First-principles data

The reaction O-[C3H9Si]* + Si2Cl6 → O-Si(SiCl3)Cl2* + [C3H9Si]Cl at a full inhibitor layer of (dimethylamino)trimethylsilane (bound by SiMe3(NMe2) + H* → SiC3H9* + C2H7N; 2.8 per nm²) on amorphous SiO2 film surface with an areal OH density of 4.1/nm² (supercell area 1.45 nm², p_gas = 10 Pa) was studied in transition-state theory on ωB97M-V//r²SCAN+rVV10 (remark: not checked against measurements; an unconfirmed saddle; one patch of a glass that a learned potential made; the slab has a lower form; with estimated vibrations), where its Arrhenius activation energy referenced to the adsorbed state at 400 °C equals 1.93 eV, its log k (base 10, k in s⁻¹) for the surface reaction from the adsorbed state at 400 °C equals -2.9, its base-10 logarithm of the reverse rate coefficient in s⁻¹ at 400 °C equals -0.9 and its log10 of the reaction probability per surface collision at 400 °C equals -16.4.